CaAcNi4 in #191 by r²SCAN (remark: the magnetic order is undecided) → max. atomic moment 0.21 μ_B, magnetization 0.00 T, abs((N_↑ − N_↓)/(N_↑ + N_↓)) at EF 0.0 %, energy of the lowest non-ferromagnetic order relative to the ferromagnetic state -1 meV per magnetic atom
(001) surface of Sn-containing Si at +4% strain and a relative Br chemical potential of −0.29 eV by our DFT code (r2SCAN) → clearing chemical potential -1.12 eV, distance to the nearest boundary in the phase diagram 0.78 eV, seg. energy -0.175 eV
Si, doped with 10^20 cm⁻³ Ga and 10^19.3 cm⁻³ P, grown at 1200 °C by VASP (PBEsol with hybrid band edges) → common logarithm of the number of holes per cubic centimeter 19.90, log10 of the solid solubility limit in atoms/cm³ 20.10, dopant chemical potential relative to saturation -0.0665 eV
TcPt3B in P3m1, (01-12) surface by r²SCAN → surface formation energy 1.62 J/m²